DFT results

## the gas-phase dissociative ionization e⁻ + CH2NH2 → CH2=NH + H⁺ + 2 e⁻, parent molecule: aminomethyl radical
ωB97M-V//ωB97X-D3(BJ) results
remark: not checked against measurements
0 K thermochemical threshold energy: 15.07 eV

## InGaZnO4 (amorphous, low density, 5.53 g/cm³), Zn atom (bonded to 3 O; to 4 O without the defect; 3.14 Å from the defect) at an O vacancy (charge +2; the missing O was bonded to 2 In and 1 Ga; nearest metals In at 2.4 Å, In at 2.5 Å, Ga at 2.9 Å, Ga at 3.0 Å and Zn at 3.1 Å)
HSE06 on r²SCAN geometries results
remark: such values missed their lab check; a learned potential made the glass
⁶⁷Zn quadrupolar coupling constant C_Q: 52.3 MHz

## SiF3(ads) on Mo5Si3(110) with Si termination
r²SCAN+rVV10//rev-vdW-DF2 results
remark: the same calculation in rev-vdW-DF2 missed its lab check
formation energy E_f with respect to gaseous HF, SiH4 and H2: -5.01 eV

## amorphous Si28B24N54C8H10 cell representing SiBCN with 8 at.% H, reaction Si-C + HF → Si-F + H-C of one molecule with one Si-C bond, at one 1.77 Å bond picked for a low product, with the attacked Si bonded to 2 N and 1 C, and the leaving C to 1 B and 2 Si at angles of 110° and 117° to the bond
r²SCAN+rVV10 results
remark: this method missed its lab check on reaction energies; the glass is a bond-switching model; other bonds change too; this glass's gap and easiest reactions may be those of defects; the molecule splits at another bond first; the attacked bond doesn't fully break
energy of reaction from the separated gas molecule and glass, negative when energetically favored: -3.54 eV

## gaseous ZrF2(OH)2, name: difluorodihydroxozirconium
r²SCAN-D4//ωB97X-D3(BJ) results
remark: not checked against measurements; the ion is at best metastable; a dipole-bound anion wouldn't show in this basis
electron affinity (adiabatic): -0.02 eV

## H2 adsorbate on Ir(111) with an existing adlayer of 1.2 C5H4Me per nm², 1.61 nm² cell
RPBE//rev-vdW-DF2 results
remark: the same calculation in rev-vdW-DF2 missed its lab check on clean surfaces
adsorption energy E_ads (negative = bound): 0.02 eV

## HfO2 in P21/c, baddeleyite structure, axes a < b < c, β = 100°, in shear on (011) along [100], other stresses relaxed
r²SCAN results
remark: on a k-mesh that may miss the band edges; past the peak, where the crystal may have given way
computed band-gap energy under 12.2% shear deformation: 5.13 eV

## intermetallic RuAl in Pm-3m, boron in an interstitial position, most stable site, B next to 2 Al and 4 Ru, B taken from α-rhombohedral B
r²SCAN results
remark: not checked against measurements
heat of solution without zero-point correction: 0.86 eV